Calculated properties

With r2SCAN+rVV10, we obtain for the band of the bend of OH bonded to Hf and Si (one mode per cell) at the reacting site after the step O-Hf(OMe)3* + H2O → O-Hf(OH)(OMe)2* + MeOH (earlier: Hf(OMe)4 monomer binds at O-H and loses OMe as MeOH) on hydroxylated (101) face of α-cristobalite SiO₂ with 4.9 OH nm⁻² present as single silanols (cell area 1.6 nm²) (remark: not checked against measurements; the product may have lower forms) a per-cell infrared absorption intensity for light polarized normal to the surface of 20 km/mol.